the gas-phase protolysis SiH(CH3)3 + CH3CH2OH → SiH(CH3)2(OCH2CH3) + CH4 was studied in ωB97M-V//ωB97X-D3(BJ) (remark: this method missed its lab check on activation energies), where its enthalpy of the singlet transition state relative to the separated reactants at 298 K equals 170.3 kJ mol⁻¹.
the exchange reaction SnCl4(g) + GeH4(g) → SnHCl3(g) + GeH3Cl(g) was studied in ωB97M-V//ωB97X-D3(BJ) (remark: not checked against measurements), where its enthalpy of the singlet transition state relative to the separated reactants at 298 K equals 145.6 kJ mol⁻¹.
Co(tmeda)Cl2 + CH3 → Co(CH3N(CH2)CH2CH2N(CH3)CH3)Cl2 + CH4 in the gas phase (tmeda: tetramethylethylenediamine) was studied in ωB97M-V//ωB97X-D3(BJ) (remark: this method missed its lab check on activation energies; spin-contaminated), where its Δ‡H at 298 K (triplet PES, referenced to separated reactants) equals 45.9 kJ mol⁻¹.
Within r2SCAN-D4//ωB97X-D3(BJ), the gas-phase protolysis WO(CH3O)2F2 + CH3OH → WO(CH3O)3F + HF (remark: the same calculation in ωB97M-V missed its lab check on activation energies; the saddle lies below the separated products) is found to have an enthalpy of the singlet transition state relative to the separated reactants at 298 K of -20.7 kJ mol⁻¹.
the gas-phase silylation MoH2Cp2 + SiHCl3 → MoH(SiCl3)Cp2 + H2 was studied in r2SCAN-D4//ωB97X-D3(BJ) (remark: not checked against measurements; part of the path wasn't followed, so the barrier may be higher), where its enthalpy of the singlet transition state relative to the separated reactants at 298 K equals 144.2 kJ mol⁻¹.
Within ωB97M-V//ωB97X-D3(BJ), the gas-phase protolysis TaBr5 + CH3SH → Ta(CH3S)Br4 + HBr (remark: this method missed its lab check on activation energies) is found to have an enthalpy of the singlet transition state relative to the separated reactants at 298 K of 20.1 kJ mol⁻¹.
Within r2SCAN-D4//ωB97X-D3(BJ), the gas-phase oxidative addition WCp2 + GeH4 → WH(GeH3)Cp2 (remark: the same calculation in ωB97M-V missed its lab check on activation energies; strong spin-orbit coupling is left out) is found to have a Δ‡H at 298 K (triplet PES, referenced to separated reactants) of 36.1 kJ mol⁻¹.
Within r2SCAN-D4//ωB97X-D3(BJ), the gas-phase abstraction Rh(acac)3 + CH3 → Rh(CH3C(O)CHC(CH2)O)(acac)2 + CH4 (acac: acetylacetonate) (remark: the same calculation in ωB97M-V missed its lab check on activation energies) is found to have an enthalpic barrier at 298 K from infinitely separated reactants along the doublet reaction path of 20.1 kJ mol⁻¹.